{"compound": "low-cristobalite SiO2(101) carrying 4.9 single (Q³) SiOH groups per 100 Å²", "system": "reaction O-H* + B(NMe2)3 → O-B(NMe2)2* + HNMe2 (first ligand exchange), 1.63 nm² surface cell", "method": "rev-vdW-DF2//r²SCAN+rVV10", "remark": "r2SCAN+rVV10 missed its lab check on barriers; a lower path may exist", "activation barrier (from the adsorbed state) [eV]": 0.47, "transition-state energy (relative to the separated reactants) [eV]": -0.29, "reverse barrier (from the adsorbed products) [eV]": 0.29, "overall barrier (largest rise from any state to a later one, desorption included) [eV]": 0.47}